Calculated properties

Crystal, Space group, System, Theory, Remark, Result
Al8CuPt2Rh, "P422, no. 89", "point defect Pd_Pt (next to 8 Al and 2 Cu), 1 in 4", DFT-r2SCAN, -, "cell parameter a 5.986 Å; cell length c 5.209 Å; ⟨dNN⟩ (dopant site, 10-fold coordination) 2.605 Å; ΔV/V (per-atom volumes) -0.017 %"
InMnCsCl6, "P312, no. 149", "(11-20) face, 6.5 Å film", optB88-vdW, -, maximum spin magnetic moment on a single atom 4.588 μ_B
Ag3CuAc4O4SeS3, "Cm, no. 8", -, DFT-HSE06, -, ρ 7.929 g cm⁻³; mean NN distance 2.480 Å; cell parameter a 8.387 Å; unit-cell edge length b 8.333 Å; cell length c 10.04 Å; interaxial angle β in the conventional cell 113.7 °
La2Ag2SiSn, P3m1, -, SG4, doubtful: it includes the strain energy of another functional's geometry, heat of formation -0.6 eV/atom
NiTi2, "Fd-3m, no. 227", "point defect Pd_Ni, 1 in 8", AM05, -, "near-Fermi-level density of states (DOS, window half-width ≈ 0.4 eV) 1.444 states/eV per atom"
KRb2At3, "P-3m1, no. 164", "(11-20) face, 5.2 Å film", DFT-HSE06, -, computed band gap 4.0 eV
NiSbTe, "P213, no. 198", "(001) face, 6.3 Å film", DFT-PBEsol, -, surface energy per unit area 0.6 J m⁻²
CoRhP, "P4/nmm, no. 129", "(101) face, 9.0 Å film", DFT-r2SCAN, -, "near-Fermi-level density of states (DOS, window half-width ≈ 0.2 eV) 0.693 states/eV per atom; spin polarization near the Fermi level -30.63 %; maximum spin magnetic moment on a single atom 1.389 μ_B"
GaZn3Ca, "I4mm, no. 107", -, DFT-PBEsol, -, cell volume per atom 18 A^3/atom
Sn3HfS5Se3, "Pm, no. 6", "atomically thin sheet, 2 layers", HSE06+D3, -, cleavage energy Ecl 0.2 J m⁻²
SnSe, -, sheet, DFT-r2SCAN, -, electron affinity 3.3 eV
RbSO2H, C2/m, "F substituting for O (site 2 of 3), 1 in 16", DFT (LDA), -, net spin magnetisation per cell 1 μ_B; maximum spin magnetic moment on a single atom 0.300 μ_B
Bi2Mg2RbCs, "P4mm, no. 99", -, DFT-HSE06, -, computed maximum bandgap in the neighbourhood of the Fermi energy 0.910 eV; computed HOMO-LUMO gap 0.910 eV
Cu2MgGeTe4, "I-42m, no. 121", "point defect Cd_Cu, 1 in 8", DFT-HSE06, doubtful, computed maximum bandgap in the neighbourhood of the Fermi energy 0.817 eV
Pt3TeS2Se3, -, "point defect P_Se (site 3 of 3) in a sheet, 1 in 9", WC, -, computed maximum bandgap in the neighbourhood of the Fermi energy 0.749 eV; computed HOMO-LUMO gap 0.000 eV
AsSeCl, "C2/m, no. 12", -, DFT-r2SCAN, -, computed smallest direct gap 1.370 eV
TaMo2CrN2, P4mm, "W substituting for Ta, 1 in 4", PBEsol+DMFT, -, maximum PM-phase persistent d-shell moment 1.833 μ_B; instantaneous d-shell moment (maximum over sites) 2.502 μ_B
GaPtMg2O6, "R3, no. 146", "neutral point defect Ga_Pt, 40-atom cell", r2SCAN+D3(BJ), "doubtful: the average over energy may be far from the value at the Fermi level itself, and can even change the other way", "near-Fermi-level density of states (DOS, window half-width ≈ 0.4 eV) 0.447 states/eV per atom"
Zn3S2Se, "Cmc21, no. 36", "(110) face, 3.8 Å film", DFT-HSE06, -, IP 6.9 eV
Pb4Ca2TeSe3S2, "Pmm2, no. 25", -, r2SCAN-L, doubtful: it includes the strain energy of another functional's geometry, Ca2Pb4Te3Se3–Ca2Pb4Se3S3 mixing energy (Pmmm endmembers as reference) 1.306 meV/atom
Mg2HgZn2Te5, Imm2, -, DFT-PBEsol, -, computed smallest direct gap 0.934 eV
AlHf4Ge7, "C2, no. 5", "neutral point defect Ge_Al, 48-atom cell, from the pure elements", DFT-r2SCAN, -, ΔEf 0.3 eV
K2LiSb, Cmcm, "neutral Li-on-Sb antisite, 32-atom cell", DFT-PBEsol, -, computed maximum bandgap in the neighbourhood of the Fermi energy 0.669 eV; computed HOMO-LUMO gap 0.000 eV
SnPbSr2O, "P4/mmm, no. 123", -, SevenNet-l3i5 (machine-learned potential), -, compression modulus 43 GPa